Computed values

Formula & Symmetry & Theory & Lowest optical-branch frequency at the BZ center (negative for an imaginary mode) [cm^-1] \\
\hline
Sn4SSe2Te & R3m & PET-OMAD-S (machine-learned potential) & 25.47 \\